DFT results

According to PBEsol, the (001) surface of monoclinic wolframite-type CuWO4 (space group P2/c) (10.0 Å film) (remark: not the ground state) has an ionization potential of 7.09 eV.